Simulation summary

Formula & Symmetry & Functional & Result \\
\hline
V2Ru3Zn & P4/mmm & HSE06 & N(E) within ~0.4 eV of EF 0.419 states/eV per atom \\
Y3Sc5O4 & C2 & HSE06 & N(E) within ~0.4 eV of EF 0.404 states/eV per atom \\
Sc4CuRuAg4 & Cmmm & HSE06 & N(E) within ~0.4 eV of EF 0.471 states/eV per atom; Hill-averaged shear modulus GH 37.28 GPa; Young's modulus (Voigt–Reuss–Hill average) 99.63 GPa; maximum zone-centre phonon frequency ω_max of the modelled cell 253.2 cm-1; Poisson's ratio from the Hill-averaged bulk and shear moduli 0.336; longitudinal sound velocity vl (polycrystalline) 4.598 km s⁻¹ \\
Y3PSe2 & C2/m & HSE06 & N(E) within ~0.4 eV of EF 0.352 states/eV per atom \\
CaPd2As3P & Imm2 & HSE06 & N(E) within ~0.4 eV of EF 0.146 states/eV per atom \\
TiNb2Fe2Pd & I4mm & r2SCAN & N(E) within ~0.4 eV of EF 0.775 states/eV per atom; maximum zone-centre phonon frequency ω_max of the modelled cell 331.2 cm-1 \\
Hg3Ga3S3Te2Se & P31m & r2SCAN & N(E) within ~0.4 eV of EF 0.210 states/eV per atom \\
LaYBi2 & C2/m & HISS & N(E) within ~0.4 eV of EF 0.086 states/eV per atom \\